clean GaN (10$\bar{1}$0) facet, reaction H2O(g) → OH* + H* (dissociative adsorption; OH goes to the Ga atom and H to the N atom) at two top atoms that surface each other across a trough (bare Ga and bare N), 1.32 nm² surface cell by HSE06-D3(BJ)//r2SCAN+rVV10 (remark: not checked against measurements) -> reaction energy relative to the separated reactants -2.09 eV
Ti-doped t-Hf$_{0.5}$Zr$_{0.5}$O$_2$ (P42/nmc, 12.5% Ti on cation sites), polar-phase (111) in-plane lattice, ε$_∥$ = 0%, this phase in its lowest-energy epitaxial orientation, single quasirandom Hf$_{14}$Zr$_{14}$Ti$_4$O$_{64}$ supercell by DFT-LDA (remark: not checked against measurements; the tetragonal cell is distorted, and is tetragonal only on average) -> shortest pseudocubic lattice parameter 4.995 angstrom, intermediate pseudocubic lattice constant 4.999 angstrom, pseudocubic long-axis length 5.175 angstrom
the gas-phase reaction Al(CH3)3 + SiH3NHSiH3 → Al(N(SiH3)2)(CH3)2 + CH4, second reactant: a molecular model of an imide bridge; surface modeled: silicon nitride by ωB97X-D3(BJ) -> molar reaction entropy Δ$_r$S at T = 298 K and p = 1 bar -38.6 J/(mol K), reaction zero-point energy change ΔE$_{ZPE}$ 3.7 kJ mol⁻¹
pristine α-Al$_2$O$_3$(0001), ordered monolayer of the thiol C12H10S (R-SH → RS* + H*, R = biphenyl-4-yl, H* on a surface anion), 2.56 molecules/nm², 1 per cell by rev-vdW-DF2 -> mean count of surface attachment bonds 1 per molecule, molecule–substrate bond length d(S–Al) 2.28 angstrom